DFT results

Zr2RaLiF11 (space group I4/m, No. 87); r2SCAN meta-GGA; volume 13.0 Å³ per atom
Pa4H15 (space group I-43d, No. 220); r2SCAN meta-GGA; magnetisation 0.34 T; spin polarisation at Fermi level 100 %